DFT results

In4AsP3 (0.8 µm, 1e15 cm⁻³ doping) by DFT-PBEsol -> formation energy relative to the binaries 4.5 meV atom⁻¹